DFT results

According to vdW-DF3-opt1, ZrV$_{3}$C$_{4}$(11-20) (space group R-3m, no. 166) (t$_{film}$ = 7.5 Å) has a density of electronic states g(E) within roughly 0.2 eV on either side of the Fermi level of 0.498 states/eV per atom.
At the PBEsol level, Hf$_{4}$V$_{4}$Si$_{3}$Ge (space group Amm2, no. 38) (remark: doubtful: it relaxed to a cell whose proportions differ from the given one's by over 8%) shows a V/N of 16 Å³/atom.
According to mTASK, ScRhAu$_{2}$(1 0 0) (space group I4/mmm, no. 139) (t$_{film}$ = 9.7 Å) has an electron work function of 3.8 eV.
At the r2SCAN level, the (110) surface of MgLa3Y2 (space group P4/mmm) (10.3 Å film) (remark: doubtful: it includes the strain energy of another functional's geometry) shows a surface formation energy of 0.8 J/m2.
At the LDA level, Zr$_{2}$N$_{2}$O(1 1 0) (space group C2/m, no. 12) (t$_{film}$ = 11.7 Å) shows a valence band maximum below the vacuum level of 5.2 eV.
At the GAM level, La2Pd3IrSn4 (space group C222) shows a density of electronic states g(E) within roughly 0.4 eV on either side of the Fermi level of 0.717 states/eV per atom.
According to HSE06, SnGe$_{2}$(1 0 0) (space group I-4m2, no. 119) (d$_{slab}$ = 6.3 Å, hydrogen termination) (remark: doubtful: it includes the strain energy of another functional's geometry) has a surface energy referenced to the bulk and molecular H$_{2}$ of 0.336 J/m2.
According to PET-MAD-S 1.6 (machine-learned potential), Pt$_{\mathrm{Ta}}$ (site 1 of 2) in 6R-TaSe$_{2}$ (space group R3m, no. 160) (site fraction 1/8) (remark: doubtful: it includes the strain energy of another functional's geometry) has an energy of substitution of 2.3 eV.
At the PBEsol level, a (100)-oriented film of Sc$_{2}$Pt$_{5}$Zn (thickness ≈ 8 Å, indices referred to the ordered cell) shows a density of electronic states g(E) within roughly 0.2 eV on either side of the Fermi level of 0.387 states/eV per atom.
At the HSE06 level, neutral V$_{\mathrm{In}}$ (site 1 of 3) in In$_{3}$GaS$_{4}$ (space group Pm, no. 6) (32-atom simulation cell) (remark: doubtful) shows a calculated largest E$_{g}$ near the Fermi energy of 0.968 eV.
According to MACE-MPA-0 (machine-learned potential), Co$_{\mathrm{Si}}$ (next to 2 Si and 6 Zr) in ZrSi$_{2}$ (space group C2/c, no. 15) (site fraction 1/20) has an energy of substitution of 0.8 eV.
According to optB88-vdW, the (10-10) surface of Au5Cu (space group P-62m) (4.2 Å film) has a density of electronic states g(E) within roughly 0.2 eV on either side of the Fermi level of 0.253 states/eV per atom.